DFT results

Task: estimate the PET-OMAD-S (machine-learned potential) result for tetragonal ZrTe (zirconium monotelluride) (P4/nmm) (remark: doubtful: it relaxed to a cell whose proportions differ from the given one's by over 8%; without LO-TO splitting).
Answer: highest-frequency Γ mode without LO–TO splitting 195 cm-1

Q: What does HSE12s give for trigonal BaRhSiO₆ (P312) (remark: without LO-TO splitting)?
A: The highest-frequency Γ mode without LO–TO splitting is 764 cm-1.